Computed values

amorphous In63Ga37 oxide by r²SCAN (remark: a learned potential made the glass) → zero-frequency dielectric constant 15.0
amorphous aluminum silicon boron oxide (Si/(Al+Si+B) = 0.21, B/(Al+Si+B) = 0.12) by r2SCAN with HSE06's shift (remark: a learned potential made the glass) → calculated Tauc-plot optical bandgap 5.97 eV, index of refraction at 633 nm 1.619
amorphous zinc tin indium gallium oxide (Sn/(Zn+Sn+In+Ga) = 0.28, In/(Zn+Sn+In+Ga) = 0.24, Ga/(Zn+Sn+In+Ga) = 0.18) by r2SCAN+rVV10 (remark: a learned potential made the glass) → mass density ρ_m 6.316 g/cc, E 110 GPa, average coordination number of the cations 5.21, mean bond length 2.051 Å, formation energy E_f -1.77 eV per atom
amorphous S-As-Se (27 at.% As and 16.1 at.% Se, balance S) by r2SCAN+D3 (remark: a learned potential made the glass) → energy of formation -0.00852 eV per atom
amorphous SiN₀.₀₇₅ (density 2.383 g/cm³) by r2SCAN+rVV10 (remark: a learned potential made the glass) → E 122 GPa, ⟨CN⟩ 3.92, mean bond length 2.294 Å, formation energy E_f 0.135 eV per atom, pressure 0.31 GPa
amorphous Se-Te-Sb-As (32.1 at.% Te, 21 at.% Sb and 6 at.% As, balance Se) by a learned potential → ρ_mass 5.308 g/cc, total atomic number density 30.93 atoms/nm³, ⟨r⟩ 2.561
amorphous W-B-Hf (40 at.% B and 8 at.% Hf, balance W) by r²SCAN (remark: a learned potential made the glass) → mass density ρ_m 15.12 g/cc, ⟨CN⟩ 11.1, mean bond length 2.603 Å, formation energy E_f -0.0522 eV per atom
amorphous HfSrScON (24.9 at.% Hf, 8.6 at.% Sr, 5.5 at.% Sc, 50.1 at.% O and 11 at.% N) by r2SCAN+rVV10 (remark: a learned potential made the glass) → mass density ρ_m 7.530 g/cc, E 112 GPa, average coordination number of the cations 5.94, mean bond length 2.230 Å, formation energy E_f -3.27 eV per atom
amorphous Se-Sb-Si-Te (31 at.% Sb, 6 at.% Si and 6 at.% Te, balance Se) by r2SCAN with HSE06's shift (remark: a learned potential made the glass; this method failed a lab check: Tauc gap, between like materials) → calculated Tauc-plot optical bandgap 1.45 eV
amorphous ITZO (Sn:In:Zn = 67:24:9) by r2SCAN+rVV10 (remark: a learned potential made the glass) → mass density ρ_m 6.622 g/cc, E 123 GPa, average coordination number of the cations 5.77, mean bond length 2.088 Å, formation energy E_f -1.75 eV per atom
amorphous Zr-Hf-Si-O (cation ratio Zr:Hf:Si = 67:25:8) by r2SCAN+rVV10 (remark: a learned potential made the glass) → mass density ρ_m 6.363 g/cc, E 141 GPa, average coordination number of the cations 6.38, mean bond length 2.101 Å, formation energy E_f -3.62 eV per atom
amorphous S-Ge-As (19 at.% Ge and 15 at.% As, balance S) by r2SCAN+rVV10 (remark: a learned potential made the glass) → mass density ρ_m 2.760 g/cc, E 12.9 GPa, ⟨CN⟩ 2.53, mean bond length 2.244 Å, formation energy E_f -0.197 eV per atom